crystal & system & theory & remark & ¹⁷O quadrupolar coupling constant C_Q [MHz] \\
\hline
amorphous InGaZnO4 (cooled at 270 K/ps) & O atom (bonded to 1 In and 2 Ga; 3.13 Å from the defect) at an O vacancy (charge 0; the missing O was bonded to 2 In and 1 Ga; nearest metals In at 1.0 Å, In at 2.2 Å, Ga at 2.9 Å, Ga at 3.4 Å and Zn at 3.7 Å) & LAK on r²SCAN geometries & such values missed their lab check; a learned potential made the glass; the structure isn't a minimum in HSE06 & 4.87 \\